{"compound": "TiCu in contact with Ge(111)", "method": "r2SCAN with HSE06 band edges", "remark": "this method failed its lab check", "electron injection barrier [eV]": 0.48, "hole injection barrier [eV]": 0.18}
{"compound": "I41/amd YSi2(101) on P-3m1 Ce2N2Se(01-11)", "method": "r2SCAN+rVV10 with HSE06 band edges", "remark": "this method failed a lab check: a barrier's change between two metals on one substrate", "electron injection barrier [eV]": 0.55, "hole injection barrier [eV]": 1.33}
{"compound": "Y₂Au in contact with BAs(001)", "method": "r2SCAN with HSE06 band edges", "remark": "this method failed its lab check", "electron injection barrier [eV]": 0.91, "hole injection barrier [eV]": 0.85}
{"compound": "In in place of Si at the interface of C49-TiSi2(010) on Si(001)", "system": "1.69×10¹⁴ per cm²", "method": "hybrid DFT (HSE06)", "remark": "a nearly equal site gives another shift; an idealized interface; the same calculation in r2SCAN failed its lab check", "Schottky barrier height for electrons, φBn [eV]": 0.75, "p-type SBH [eV]": 0.40}
{"compound": "LuNbO₄(010) (C2/c) contacted by Zn(0001) (P6₃/mmc)", "method": "r2SCAN+rVV10 with HSE06 band edges", "remark": "this method failed a lab check: a barrier's change between two metals on one substrate", "electron injection barrier [eV]": 0.56, "hole injection barrier [eV]": 4.64}
{"compound": "TaIr in contact with ZnO(0001)", "method": "r2SCAN with HSE06 band edges", "remark": "this method failed its lab check", "electron injection barrier [eV]": 0.27, "hole injection barrier [eV]": 2.23}
{"compound": "NiF₂(110) (P4₂/mnm) contacted by MoP(101̄0) (P6̄m2)", "method": "r2SCAN+rVV10 with HSE06 band edges", "remark": "this method failed a lab check: a barrier's change between two metals on one substrate", "electron injection barrier [eV]": 2.59, "hole injection barrier [eV]": 3.40}
{"compound": "BeCo in contact with β-Ga₂O₃(100)", "method": "r2SCAN with HSE06 band edges", "remark": "this method failed its lab check", "electron injection barrier [eV]": -0.01, "hole injection barrier [eV]": 4.20}
{"compound": "Fm-3m PrH2(111) on R3c Ag3AsS3(11-20)", "method": "r2SCAN+rVV10 with HSE06 band edges", "remark": "this method failed a lab check: a barrier's change between two metals on one substrate; 4f levels left out", "electron injection barrier [eV]": 0.79, "hole injection barrier [eV]": 0.98}
{"compound": "C(110) (diamond type)–W(110) interface", "method": "r2SCAN+rVV10 with HSE06 band edges", "electron injection barrier [eV]": 4.11}
{"compound": "antimonene monolayer contacted by Cu(100)", "method": "r2SCAN+rVV10 with HSE06 band edges", "remark": "this method failed a lab check: a barrier's change between two contacts, against spectra", "electron injection barrier [eV]": 0.759, "hole injection barrier [eV]": 0.71}
{"compound": "ScPd2Ga on 4H-SiC(000-1)", "method": "r2SCAN with HSE06 band edges", "remark": "this method failed its lab check", "electron injection barrier [eV]": 1.81, "hole injection barrier [eV]": 1.32}